Computed values

Q: What does DFT-PBE give for MnRhAg2 (Fm-3m) (at 3 GPa)?
A: The avg. NN distance at the Ag site (8 neighbors) is 2.744 Å.